DFT results

We ran GGA-PBE on ScVSi2S2 (P4mm) and found that its electronic DOS in a window of about ±0.4 eV centered on the Fermi energy is 0.455 states/eV per atom.
We ran r2SCAN+rVV10 on ThRh2Si2 (thorium rhodium silicide) (I4/mmm) and found that its electronic DOS in a window of about ±0.4 eV centered on the Fermi energy is 0.485 states/eV per atom.
We ran r²SCAN on a neutral missing magnesium atom (v_Mg) in Mg-Al compound MgAl2 (Cmcm) (36-site supercell) and found that its electronic DOS in a window of about ±0.4 eV centered on the Fermi energy is 0.412 states/eV per atom.
When ordered Al0.875Ga0.125 (Fm-3m) is calculated with revPBE, the electronic DOS in a window of about ±0.4 eV centered on the Fermi energy is 0.391 states/eV per atom.
We ran r2SCAN+rVV10 on a neutral missing antimony atom (v_Sb) in AlBNSb (R3m) (28-site supercell) and found that its electronic DOS in a window of about ±0.4 eV centered on the Fermi energy is 0.103 states/eV per atom.
We ran r2SCAN+rVV10 on chlorine substituting for sulfur (Cl_S) (site 3 of 3) in TaWS3Te (P3m1) (x_Cl = 16.7%) (remark: doubtful) and found that its electronic DOS in a window of about ±0.4 eV centered on the Fermi energy is 0.206 states/eV per atom.
We ran SCAN on ordered TiGa0.5Al0.5 (Pmmm) (+1% (001) epitaxial strain, {100} in tetragonal indexing) and found that its electronic DOS in a window of about ±0.4 eV centered on the Fermi energy is 0.707 states/eV per atom.
We ran r²SCAN on Os substituting for Ru in EuRu4P12 (Im-3) (1 in 8) (remark: doubtful) and found that its electronic DOS in a window of about ±0.4 eV centered on the Fermi energy is 0.302 states/eV per atom and its spin polarization around the Fermi energy is 28.73 %.
When ordered InP0.5Sb0.5 (R3m) is calculated with PBE+D3(BJ), the electronic DOS in a window of about ±0.4 eV centered on the Fermi energy is 0.081 states/eV per atom.
We ran r2SCAN+D3(BJ)-ATM on zirconium substituting for niobium (Zr_Nb) in hexagonal niobium diboride (1 out of 8) and found that its electronic DOS in a window of about ±0.4 eV centered on the Fermi energy is 0.308 states/eV per atom.
When aluminum substituting for mercury (Al_Hg) (next to 1 Se and 5 Te) in SnHgSeTe (Pm) (-1.6% biaxial strain in the (100) plane ({100} in the parent tetragonal cell), 1/8 doping) is calculated with rVV10, the electronic DOS in a window of about ±0.4 eV centered on the Fermi energy is 0.336 states/eV per atom.
We ran GGA-PBEsol on Y3Si2F (P-4m2) and found that its electronic DOS in a window of about ±0.4 eV centered on the Fermi energy is 0.676 states/eV per atom.
We ran GGA-PBE on the neutral silicon self-interstitial (Si_i) in IrNi7Ge2Si6 (Pm) (32-site supercell) and found that its electronic DOS in a window of about ±0.4 eV centered on the Fermi energy is 0.308 states/eV per atom.
When a neutral Al vacancy in Zr2AlN (P63/mmc) (32-atom cell) is calculated with revPBE, the electronic DOS in a window of about ±0.4 eV centered on the Fermi energy is 0.473 states/eV per atom.
When InAl3C3 (P-6m2) is calculated with PBE+D3, the electronic DOS in a window of about ±0.4 eV centered on the Fermi energy is 0.253 states/eV per atom.
When the Ir-Co-Ni-Al compound IrCo2Ni3Al6 (I4/mmm) is calculated with GGA-PBE, the electronic DOS in a window of about ±0.4 eV centered on the Fermi energy is 0.504 states/eV per atom, the spin polarization around the Fermi energy is -8.25 % and the maximum local spin moment is 0.472 Bohr magnetons.